DFT results

We ran DFT (PBE) on a (110) slab of B2 CoGa (8.2 Å slab) and found that its mean distance to the nearest neighbour is 2.463 Å, its distance between the film's outermost nuclei is 6.501 Å and its shortest distance between two atoms is 2.424 Å.